At the r2SCANh level, La7ScInAl7O24 in P1 shows a magnetic moment per atom of 0.00 μ_B/atom. At the r2SCAN meta-GGA level, the scandium niobium antimonide ScNbSb in I4/mmm shows a magnetic moment per atom of 0.00 μ_B/atom. According to r2SCAN+rVV10, the cesium niobium telluride CsNb6Te8 in P-3 has a magnetic moment per atom of 0.00 μ_B/atom. At the r2SCAN+U level, the zinc manganese tin oxide ZnMnSnO4 in P4_122 shows a magnetic moment per atom of 0.00 μ_B/atom. At the r2SCAN meta-GGA level, the tantalum germanide TaGe in Pnma shows a magnetic moment per atom of 0.00 μ_B/atom. At the r2SCAN meta-GGA level, the neodymium palladium germanide Nd2Pd5Ge2 in P4/mmm (remark: 4f moments left out) shows a magnetic moment per atom of 0.00 μ_B/atom. At the r2SCAN meta-GGA level, Sr3Fe2TeO9 in P-3m1 shows a magnetic moment per atom of 0.00 μ_B/atom. According to r2SCAN meta-GGA, the zirconium palladium silicide ZrPd3Si3 in Cmcm has a magnetic moment per atom of 0.00 μ_B/atom. At the r2SCAN+rVV10 level, CdAu2SnTe2Se2 in C2 shows a magnetic moment per atom of 0.00 μ_B/atom. According to r2SCAN+rVV10, Rb2LiPO4 in Cmc2_1 has a magnetic moment per atom of 0.00 μ_B/atom. According to r2SCAN+rVV10, the potassium calcium niobium oxide KCaNb2O6 in Cmmm has a magnetic moment per atom of 0.00 μ_B/atom. According to r2SCAN meta-GGA, A15 Ti3Pd (remark: the magnetic order is undecided) has a magnetic moment per atom of 0.13 μ_B/atom. At the r2SCAN meta-GGA level, Ba16Ag8Sc7AlO32 in I4/mmm shows a magnetic moment per atom of 0.00 μ_B/atom. According to r2SCAN+rVV10, 1T-TiSe2 in P-3m1 has a magnetic moment per atom of 0.00 μ_B/atom. According to r2SCAN meta-GGA, Nb4VZnSb2 in I4/mcm has a magnetic moment per atom of 0.00 μ_B/atom. At the r2SCAN meta-GGA level, UFeAl2 in Cmcm shows a magnetic moment per atom of 0.47 μ_B/atom.